Simulation summary

We ran SCAN+rVV10 on Ru₃Zr₂Si (P3̄m1, #164) and found that its volume is 15.5 Å³/atom.

We ran r2SCAN+SOC on Mg2YZn3 (P4/mmm) and found that its volume is 18.9 Å³/atom.